Within r2SCAN meta-GGA, the (010) surface of CsAsH2 (Cm) (11.9 Å film) is found to have an electron affinity of 1.36 eV.
Within DFT-LDA, the CsAuC2(110) surface (P4/mmm) (16.7 Å thick layer) is found to have an electron affinity of 3.13 eV.
Within HSE06 hybrid DFT, the SrLaCoH6(110) surface (F-43m) (5.1 Å thick layer) (remark: doubtful) is found to have an electron affinity of 2.51 eV.
the Cs2RbGaF6(110) surface (Fm-3m) (6.5 Å thick layer) was studied in HSE06 hybrid DFT, where its electron affinity equals 1.30 eV.
the Cd5S3Se2(100) surface (Imm2) (8.4 Å thick layer) was studied in DFT (PBEsol), where its electron affinity equals 4.34 eV.
The (11-20) surface of Ba4SiGe (R-3m) (5.5 Å film) was studied in HSE06 hybrid DFT, where its electron affinity equals 1.96 eV.
Within HSE06 hybrid DFT, the YAgS2(100) surface (C2) (16.6 Å thick layer) is found to have an electron affinity of 4.07 eV.
Within HSE06 hybrid DFT, the MgPb3S4(11-20) surface (R-3m) (10.1 Å thick layer) is found to have an electron affinity of 3.74 eV.
The (10-10) surface of LiGaPb2O6 (P-31m) (14.0 Å film) was studied in DFT (PBEsol), where its electron affinity equals 6.15 eV.
Within DFT (PBEsol), the KO3Br(11-20) surface (R3m) (5.9 Å thick layer) is found to have an electron affinity of 2.28 eV.
the Pb4SnSe2Te3(010) surface (C2/m) (4.4 Å thick layer) was studied in DFT (PBEsol), where its electron affinity equals 3.61 eV.
the Mg2SiO4(001) surface (Fddd) (8.1 Å thick layer) was studied in HSE06 hybrid DFT, where its electron affinity equals 2.94 eV.
Within mBEEF, the Pb3SSeTe(110) surface (P2_1/m) (7.7 Å thick layer) is found to have an electron affinity of 3.55 eV.
Within DFT (PBEsol), the CdAs2(010) surface (P2_1/c) (8.0 Å thick layer) is found to have an electron affinity of 4.40 eV.
The (100) surface of Si2GeSn (Ama2) (12.1 Å film, hydrogen-capped) was studied in DFT (PBEsol), where its electron affinity equals 3.82 eV.
Within r2SCAN meta-GGA, the Cs2AsF5(100) surface (I4mm) (16.5 Å thick layer) is found to have an electron affinity of 1.26 eV.
the CsTlO2(11-20) surface (R-3m) (7.1 Å thick layer) was studied in r2SCAN meta-GGA, where its electron affinity equals 2.36 eV.
A 2D form of LaH2I (P-3m1) (1-layer-thick film) was studied in r²SCAN+D3(BJ)+SOC, where its electron affinity equals 3.72 eV.
the Ba2SbSnP(010) surface (P2_1/m) (4.6 Å thick layer) was studied in DFT (PBEsol), where its electron affinity equals 3.13 eV.
Within r2SCAN meta-GGA, the (11-20) surface of delafossite ScCuO2 (R-3m) (6.4 Å film) is found to have an electron affinity of 1.78 eV.
The (110) surface of Ra2CaSeO6 (Fm-3m) (5.9 Å film) was studied in HSE06 hybrid DFT, where its electron affinity equals 2.64 eV.
A 2D form of YSiTe3 (P-31m) (3-layer) was studied in HSE06+D3, where its electron affinity equals 4.59 eV.
the baddeleyite-type TaNO(100) surface (9.8 Å thick layer) was studied in HSE06 hybrid DFT, where its electron affinity equals 4.89 eV.
Within HSE06 hybrid DFT, the α-Gd2S3(001) surface (15.1 Å thick layer) is found to have an electron affinity of 3.32 eV.
Within TASK, the GeSiO4(010) surface (Cmmm) (15.3 Å thick layer) is found to have an electron affinity of 3.97 eV.
Within HSE06 hybrid DFT, the Cd2HgO3(11-20) surface (R-3m) (6.8 Å thick layer) is found to have an electron affinity of 4.02 eV.
Within DFT-LDA, a 2D form of Hf2TiS5Se (Cm) (1-layer-thick film) is found to have an electron affinity of 5.72 eV.
A sheet of NbS2H was studied in HSE06 hybrid DFT, where its electron affinity equals 4.00 eV.
Within HISS, the Be2HgZnTe4(11-20) surface (P3m1) (6.3 Å thick layer) is found to have an electron affinity of 3.46 eV.
the PbFCl-type BaFI(100) surface (6.9 Å thick layer) was studied in r2SCAN meta-GGA, where its electron affinity equals 1.10 eV.
Within HSE12, a neutral S vacancy defect (Vac_S) (site 3 of 4) in a sheet of Hf2ZrS4Se2 (27-atom simulation cell) (remark: doubtful) is found to have an electron affinity of 4.54 eV.
Within r2SCAN meta-GGA, the (100) surface of MgZn2Te3 (I-4m2) (8.7 Å film) is found to have an electron affinity of 3.21 eV.